DFT results

Fe3Co2Pd in P4/mmm, (110) surface, 3.8 Å film
functional: PBEsol+SOC
surface energy: 2.40 J/m²

CaMg5Ag2 in Immm, (100)-oriented surface, thickness t = 9.0 Å
functional: rMS-RPBEl
remark: doubtful: it includes the strain energy of another functional's geometry
surface energy: 0.73 J/m²

Pd2Te2SeS in P21, (100)-oriented surface, thickness t = 18.3 Å
functional: DFT-LDA
remark: doubtful: it includes the strain energy of another functional's geometry
surface energy: 0.46 J/m²

Zr4SiC2P in P-6m2, (11-20)-oriented surface, thickness t = 5.0 Å
functional: r2SCAN+SOC
remark: doubtful: it includes the strain energy of another functional's geometry
surface energy: 2.15 J/m²

Ag4Cu in C2/c, (001)-oriented surface, thickness t = 6.9 Å
functional: PET-OMat-S (machine-learned potential)
surface energy: 0.77 J/m²

LiSbS in P21/m, (100) surface, 8.8 Å film
functional: r2SCAN+D4
remark: doubtful: it includes the strain energy of another functional's geometry
surface energy: 0.34 J/m²

V2MoCr in Fm-3m, (110)-oriented surface, thickness t = 8.4 Å
functional: GGA-PBEsol
surface energy: 3.03 J/m²

PtNi3Si4 in P21/m, (001)-oriented surface, thickness t = 11.3 Å
functional: DFT-LDA
remark: doubtful: it includes the strain energy of another functional's geometry
surface energy: 2.18 J/m²

Sr2CdAs2 in Cmc21, (100)-oriented surface, thickness t = 4.4 Å
functional: HSE
surface energy: 0.76 J/m²

In2GaAs2Sb in P-3m1, (10-10) surface, 10.2 Å film
functional: PET-OMat-S (machine-learned potential)
surface energy: 0.16 J/m²

L21 TiPd2Sn, (110)-oriented surface, thickness t = 6.8 Å
functional: HSE
remark: doubtful: it includes the strain energy of another functional's geometry
surface energy: 1.44 J/m²

CsIF6 in R-3, (11-20) surface, 12.2 Å film
functional: HISS
remark: doubtful: it includes the strain energy of another functional's geometry
surface energy: -0.11 J/m²

YNiCuZn in R3m, (11-20)-oriented surface, thickness t = 4.1 Å
functional: GGA-PBEsol
surface energy: 1.49 J/m²

TaCrAlC in P63mc, (10-10)-oriented surface, thickness t = 10.3 Å
functional: HSE
remark: doubtful: it includes the strain energy of another functional's geometry
surface energy: 1.63 J/m²

Sc2AlNbO7 in Cm, (010) surface, 8.9 Å film
functional: vdW-DF3-opt1
remark: doubtful: it includes the strain energy of another functional's geometry
surface energy: 1.38 J/m²

BeZn3Se4 in I-42m, (100)-oriented surface, thickness t = 8.3 Å
functional: PET-OMat-S+D3(BJ) (machine-learned potential)
surface energy: 1.28 J/m²

Cd2HgO3 in Imm2, (010)-oriented surface, thickness t = 5.4 Å
functional: HISS+SOC
remark: doubtful: it includes the strain energy of another functional's geometry
surface energy: 0.85 J/m²

MnAl3 in P42/mnm, (100)-oriented surface, thickness t = 6.2 Å
functional: r2SCAN+rVV10
remark: doubtful: it includes the strain energy of another functional's geometry
surface energy: 1.72 J/m²

Ti2MoGa2 in P4/mbm, (100)-oriented surface, thickness t = 13.5 Å
functional: r²SCAN
surface energy: 2.42 J/m²

LaYPS in R3m, (11-20)-oriented surface, thickness t = 10.1 Å
functional: HSE
remark: doubtful: it includes the strain energy of another functional's geometry
surface energy: 1.25 J/m²

Mg2CdZn2Te5 in I-4m2, (100)-oriented surface, thickness t = 6.7 Å
functional: r2SCAN+D3(BJ)-ATM+SOC
remark: doubtful: it includes the strain energy of another functional's geometry
surface energy: 0.43 J/m²

CdSn3Te4 in P4/mmm, (110)-oriented surface, thickness t = 15.5 Å
functional: MACE-MPA-0 (machine-learned potential)
surface energy: 0.17 J/m²

TlSe-type InGaSe2, (100)-oriented surface, thickness t = 12.1 Å
functional: PET-OMAD-S (machine-learned potential)
surface energy: 0.17 J/m²

Mg3AuZn2 in P4/mmm, (110)-oriented surface, thickness t = 7.0 Å
functional: BEEF-vdW
surface energy: 0.75 J/m²

Pt4PdZn5 in P4/mmm, (110)-oriented surface, thickness t = 8.0 Å
functional: HISS
remark: doubtful: it includes the strain energy of another functional's geometry
surface energy: 1.77 J/m²

AgZn4 in I4/m, (110)-oriented surface, thickness t = 13.0 Å
functional: SevenNet-0 (machine-learned potential)
surface energy: 0.79 J/m²

Y3Cu4Si2 in C2/m, (001)-oriented surface, thickness t = 23.0 Å
functional: PET-OMat-S (machine-learned potential)
remark: doubtful: the cells may differ in a second way, such as a distortion that only some of them made, so their differences needn't come from the stated change
surface energy: 1.08 J/m²

TiMnSb in P4/nmm, (100)-oriented surface, thickness t = 8.1 Å
functional: BLYP
remark: doubtful: it includes the strain energy of another functional's geometry
surface energy: 1.00 J/m²

Ti4Ru in R-3m, (11-20)-oriented surface, thickness t = 4.4 Å
functional: vdW-DF
remark: doubtful: it includes the strain energy of another functional's geometry
surface energy: 1.99 J/m²

Bi2S2Se in Immm, (100)-oriented surface, thickness t = 12.2 Å
functional: DFT-LDA
remark: doubtful: it includes the strain energy of another functional's geometry
surface energy: 0.43 J/m²

Hf5Rh4Zn in P4/mmm, (110)-oriented surface, thickness t = 9.3 Å
functional: HISS
remark: doubtful: it includes the strain energy of another functional's geometry
surface energy: 1.57 J/m²

MgZr3 in Pmmn, (100)-oriented surface, thickness t = 10.3 Å
functional: WC
remark: doubtful: it includes the strain energy of another functional's geometry
surface energy: 1.51 J/m²